DFT results

formula; method; dopant ionisation energy [meV]; RMS radius [nm]; freeze-out temperature Tf [K]
silicon doped with 1×10¹³ cm⁻³ of antimony at a strain of −0.1%; VASP (r2SCAN); 35.9; 3.12; 37.9